α-cristobalite SiO2(101) with 4.9 single silanols per nm², band of the O-H stretch of weakly hydrogen-bonded OH bonded to Si (the higher in wavenumber of 2 such; one mode per cell) at the reacting site before the step O-SiMe3* + AlMe2(OiPr) → O-AlMe(OiPr)* + SiMe4 (earlier: SiMe3(NMe2) binds at O-H and loses NMe2 as HNMe2), 1.6 nm² cell / rev-vdW-DF2 (remark: not checked against measurements) / surface-normal component of the infrared intensity per cell 1.2 km/mol
Si(100)-(2×1) with the dangling bond of each dimer atom saturated by H, band of the antisymmetric N-C stretch of CH3 bonded to N (2 modes per cell) at the reacting site after the step Si-H* + HfCp(NMe2)3 → Si-Hf(C5H5)(NMe2)2* + HNMe2, 1.2 nm² per periodic cell / rev-vdW-DF2 (remark: not checked against measurements; the product may have lower forms) / surface-normal component of the infrared intensity per cell 12 km/mol
clean Ru(0001), band of the skeletal bend at C bonded to O and Ru (mixed with the skeletal bend at Ru bonded to C and 9 Ru; 2 modes per cell) at the reacting site before the step W(CO)5* → W(CO)4* + CO* (earlier: W(CO)6 dissociates at its bond to CO), 1.0 nm² per periodic cell / PBEsol (remark: not checked against measurements) / surface-normal component of the infrared intensity per cell 0.2 km/mol
clean Ir(111), band of the bend of CH bonded to two C and Ir (the 2nd highest in wavenumber of 5 such; one mode per cell) at the reacting site after the step RuCp2 → Ru(C5H5)* + C5H5*, 1.0 nm² per periodic cell / rev-vdW-DF2 (remark: not checked against measurements; the product may have lower forms) / surface-normal component of the infrared intensity per cell 0.0 km/mol
clean Mo(110), band of the rock of CH3 bonded to three Mo (mixed with the torsion of CH3 bonded to three Mo; the lower in wavenumber of 2 such; one mode per cell) at the reacting site before the step Me* + H* → CH4 (earlier: CH4 dissociates at a bond to H), 1.1 nm² per periodic cell / PBEsol (remark: not checked against measurements) / surface-normal component of the infrared intensity per cell 0.0 km/mol
β-Si3N4(0001) functionalized with NH2 at 6.0/nm² and NH at 6.0/nm², band of the bend of CH bonded to two C and Ru (mixed with the wag of CH2 bonded to two C; the 2nd highest in wavenumber of 7 such; one mode per cell) at the reacting site after the step Ru(chd)(CO)3 → Ru(chd)(CO)2* + CO (chd = 1,3-cyclohexadiene), 1.5 nm² per periodic cell / PBEsol (remark: not checked against measurements; the product may have lower forms) / surface-normal component of the infrared intensity per cell 0.0 km/mol
dimerized Ge(100)-(2×1) slab with one Ge–SH and one Ge–H bond per dimer (all Ge–SH on the same side of the row), band of the bend of GeH bonded to three Ge (8 modes per cell) at the reacting site before the step S-H* + HfCl4 → S-HfCl3* + HCl, 1.3 nm² per periodic cell / PBEsol (remark: not checked against measurements) / surface-normal component of the infrared intensity per cell 1.0 km/mol
OH-terminated amorphous InGaZnO4 (6.9 OH nm⁻²), band of the antisymmetric deformation of CH3 bonded to Si (4 modes per cell) at the reacting site before the step O-H* + O-SiMe2(NMe2)* → (O)2SiMe2* + HNMe2 (earlier: SiMe2(NMe2)2 binds at O-H and loses NMe2 as HNMe2), 1.2 nm² per periodic cell / PBEsol (remark: not checked against measurements; one small patch, and a learned potential made the glass) / surface-normal component of the infrared intensity per cell 0.0 km/mol
aminated monoclinic HfO2(001) with 3.8 bridging NH2 and 3.8 bridging OH per nm², band of the Mo-N stretch of NH bonded to two Hf and Mo (mixed with the skeletal bend at Hf bonded to N and five O; one mode per cell) at the reacting site after the step N-H* + MoO2Cl2 → N-MoO2Cl* + HCl, 1.1 nm² per periodic cell / rev-vdW-DF2 (remark: not checked against measurements; the product may have lower forms) / surface-normal component of the infrared intensity per cell 34 km/mol